Q: What does a collision-limit estimate on r2SCAN-D4//PBE0-D3(BJ) with Lindemann falloff give for the gas-phase reaction Rh(Me-amd)(CO)2 → Rh(CO)2 + Me-amd (Me-amd: N,N'-dimethylacetamidinate) (remark: not checked against measurements)?
A: The log10 of the upper limit to the rate constant in s⁻¹ at 300 °C in 100 Pa of N2 is -13.3.

Q: What does a collision-limit estimate on r2SCAN-D4//PBE0-D3(BJ) with Lindemann falloff give for the gas-phase reaction Al(iPr-amd)Cl2 → Al(iPr-amd)Cl + Cl (iPr-amd: N,N'-diisopropylacetamidinate) (remark: not checked against measurements)?
A: The log10 of the upper limit to the rate constant in s⁻¹ at 300 °C in 100 Pa of N2 is -29.5.

Q: What does a collision-limit estimate on ωB97M(2)//PBE0-D3(BJ) with Lindemann falloff give for the gas-phase reaction Si(CH3)3(N(C(CH3)(NCH(CH3)2))(CH(CH3)2)) → Si(CH3)3(N(C(CH3)(N))(CH(CH3)2)) + CH3CHCH3 (remark: not checked against measurements)?
A: The log10 of the upper limit to the rate constant in s⁻¹ at 300 °C in 100 Pa of N2 is -8.5.

Q: What does a collision-limit estimate on r2SCAN-D4//PBE0-D3(BJ) with Lindemann falloff give for the gas-phase reaction WO2I → WOI + O (remark: not checked against measurements)?
A: The log10 of the upper limit to the rate constant in s⁻¹ at 300 °C in 100 Pa of N2 is -49.2.

Task: estimate the a collision-limit estimate on r2SCAN-D4//PBE0-D3(BJ) with Lindemann falloff result for the gas-phase reaction Sc(Me-amd)Cp2 → Sc(CH3NC(CH3)NCH2)Cp2 + H (Me-amd: N,N'-dimethylacetamidinate) (remark: not checked against measurements).
Answer: log10 of the upper limit to the rate constant in s⁻¹ at 300 °C in 100 Pa of N2 -14.1

Task: estimate the transition-state theory on PBE0-D3(BJ) with Lindemann falloff result for the gas-phase reaction Al(acac)I2 → Al(CH3)I2 + CH3C(O)CHCO (acac: acetylacetonate) (remark: the same calculation in ωB97M-V missed its lab check on main-group rates; the saddle lies below the separated products; a bond opens before this saddle, over an unknown barrier).
Answer: log10 of the upper limit to the rate constant in s⁻¹ at 300 °C in 100 Pa of N2 -11.7

Task: estimate the a collision-limit estimate on ωB97M-V//PBE0-D3(BJ) with Lindemann falloff result for the gas-phase reaction Al(CH3)F2 → AlF2 + CH3 (remark: not checked against measurements).
Answer: log10 of the upper limit to the rate constant in s⁻¹ at 300 °C in 100 Pa of N2 -15.9

Task: estimate the a collision-limit estimate on PBE0-D3(BJ) with Lindemann falloff result for the gas-phase reaction Mo(CH2CHCH2)4 → Mo(CH2CHCH2)3 + CH2CHCH2 (remark: not checked against measurements).
Answer: log10 of the upper limit to the rate constant in s⁻¹ at 300 °C in 100 Pa of N2 5.1

Q: What does a collision-limit estimate on PBE0-D3(BJ) with Lindemann falloff give for the gas-phase reaction SiH3I → SiH2I + H (remark: not checked against measurements)?
A: The log10 of the upper limit to the rate constant in s⁻¹ at 300 °C in 100 Pa of N2 is -18.3.

Q: What does a collision-limit estimate on PBE0-D3(BJ) with Lindemann falloff give for the gas-phase reaction Hf(N(CH3)2)3Cp → Hf(N(CH3)2)3 + Cp (remark: not checked against measurements)?
A: The log10 of the upper limit to the rate constant in s⁻¹ at 300 °C in 100 Pa of N2 is -16.3.

Q: What does a collision-limit estimate on ωB97M(2)//PBE0-D3(BJ) with Lindemann falloff give for the gas-phase reaction Ru(cod)(CO)3 → Ru(CO)3 + cod (cod: 1,5-cyclooctadiene) (remark: not checked against measurements)?
A: The log10 of the upper limit to the rate constant in s⁻¹ at 300 °C in 100 Pa of N2 is -4.6.

Task: estimate the a collision-limit estimate on ωB97M-V//PBE0-D3(BJ) with Lindemann falloff result for the gas-phase reaction Rh(EtCp)(chd) → Rh(EtCp) + chd (chd: 1,3-cyclohexadiene) (remark: not checked against measurements; unsure, as CCSD(T) disagrees; the products need a change of spin).
Answer: log10 of the upper limit to the rate constant in s⁻¹ at 300 °C in 100 Pa of N2 -7.1

Q: What does a collision-limit estimate on CCSD(T)//PBE0-D3(BJ) with Lindemann falloff give for the gas-phase reaction cyclo[C(CH3)(SiI3)CHCHCHCH] → MeCp + SiI3 (remark: not checked against measurements)?
A: The log10 of the upper limit to the rate constant in s⁻¹ at 300 °C in 100 Pa of N2 is -4.5.

Q: What does a collision-limit estimate on ωB97M(2)//PBE0-D3(BJ) with Lindemann falloff give for the gas-phase reaction Si(CH3)3(OCH(CH2N(CH3)2)(CH3)) → Si(CH3)3(OCH(CH2NCH3)(CH3)) + CH3 (remark: not checked against measurements)?
A: The log10 of the upper limit to the rate constant in s⁻¹ at 300 °C in 100 Pa of N2 is -10.3.

Task: estimate the a collision-limit estimate on ωB97M(2)//PBE0-D3(BJ) with Lindemann falloff result for the gas-phase reaction Ir(acac)3 → Ir(acac)2 + acac (acac: acetylacetonate) (remark: not checked against measurements).
Answer: log10 of the upper limit to the rate constant in s⁻¹ at 300 °C in 100 Pa of N2 -7.9

Q: What does a collision-limit estimate on r2SCAN-D4//PBE0-D3(BJ) with Lindemann falloff give for the gas-phase reaction Al(C2H5)Br2 → Al(CH2)Br2 + CH3 (remark: not checked against measurements)?
A: The log10 of the upper limit to the rate constant in s⁻¹ at 300 °C in 100 Pa of N2 is -10.1.